Computed values

DFT (LDA) predicts that NiPtGeSi (space group Pmn2_1, no. 31) (+1.6% (100) biaxial strain) has a volume of 14 Å³/atom.